According to PBEsol, the neutral point defect V(Ti) (next to 3 O) in Ti₈CO₄ (space group No. 115) (26-atom simulation cell, with respect to the elemental phases) has a formation energy E_f of 1.87 eV.